Calculations on WNiSi in #62 with r2SCAN yield a states at the Fermi level per eV per atom of its element (W 5d) of 0.55, a states at the Fermi level per eV per atom of its element (Ni 3d) of 0.27 and a states at the Fermi level per eV per atom of its element (Si 3p) of 0.057. Calculations on VRh3Al2 in #123 with r2SCAN yield a states at the Fermi level per eV per atom of its element (V 3d) of 0.93, a states at the Fermi level per eV per atom of its element (Rh 4d) of 0.29 and a states at the Fermi level per eV per atom of its element (Al 3p) of 0.089. Calculations on Sc5CuIn4 in #123 with r2SCAN yield a states at the Fermi level per eV per atom of its element (Sc 3d) of 0.88, a states at the Fermi level per eV per atom of its element (Cu 3d) of 0.12, a states at the Fermi level per eV per atom of its element (In 5s) of 0.023 and a states at the Fermi level per eV per atom of its element (In 5p) of 0.19. With r2SCAN, we obtain for ScHf2Ru4Al in R-3m a states at the Fermi level per eV per atom of its element (Sc 3d) of 0.26, a states at the Fermi level per eV per atom of its element (Hf 5d) of 0.41, a states at the Fermi level per eV per atom of its element (Ru 4d) of 0.40 and a states at the Fermi level per eV per atom of its element (Al 3p) of 0.27. With r2SCAN, we obtain for La2Rh3Al9 in #15 a states at the Fermi level per eV per atom of its element (La 5d) of 0.72, a states at the Fermi level per eV per atom of its element (La 4f) of 0.065, a states at the Fermi level per eV per atom of its element (Rh 4d) of 0.33 and a states at the Fermi level per eV per atom of its element (Al 3p) of 0.27. Calculations on La6Ni2Ir in P21/c with r2SCAN yield a states at the Fermi level per eV per atom of its element (La 5d) of 0.97, a states at the Fermi level per eV per atom of its element (La 4f) of 0.089, a states at the Fermi level per eV per atom of its element (Ni 3d) of 0.22 and a states at the Fermi level per eV per atom of its element (Ir 5d) of 0.16. With r2SCAN, we obtain for ordered PdGa0.5Al0.5 in #4 a states at the Fermi level per eV per atom of its element (Pd 4d) of 0.15, a states at the Fermi level per eV per atom of its element (Ga 4s) of 0.060, a states at the Fermi level per eV per atom of its element (Ga 4p) of 0.26 and a states at the Fermi level per eV per atom of its element (Al 3p) of 0.24. Calculations on Cu2Au4GaSb in #166 with r2SCAN yield a states at the Fermi level per eV per atom of its element (Cu 3d) of 0.11, a states at the Fermi level per eV per atom of its element (Au 5d) of 0.087, a states at the Fermi level per eV per atom of its element (Ga 4s) of 0.13, a states at the Fermi level per eV per atom of its element (Ga 4p) of 0.30, a states at the Fermi level per eV per atom of its element (Sb 5s) of 0.027 and a states at the Fermi level per eV per atom of its element (Sb 5p) of 0.49.